Calculated properties

## SrZrO$_3$ in R$\bar{3}$
r2SCAN results
total (electronic + ionic) dielectric constant: 14
measured: SrZrO3 (Pnma): static permittivity 38 (ceramic, 293 K)

## Na2CdSnS4 in I-4
r2SCAN results
total (electronic + ionic) dielectric constant: 7

## Li$_5$AuO$_4$ in C2/m
r2SCAN results
total (electronic + ionic) dielectric constant: 8

## BaRaCaTeO$_6$ in F$\bar{4}$3m
PBEsol+D3(BJ) results
total (electronic + ionic) dielectric constant: 17

## Cd$_2$Si$_3$GeO$_{10}$ in P$\bar{1}$
r2SCAN results
total (electronic + ionic) dielectric constant: 11

## BaCu$_2$SiS$_3$Se in P1
PBEsol results
total (electronic + ionic) dielectric constant: 11

## Ba$_5$SSe$_4$ in Immm
r2SCAN results
total (electronic + ionic) dielectric constant: 13

## RbCaAs in P4/nmm
PBEsol results
total (electronic + ionic) dielectric constant: 13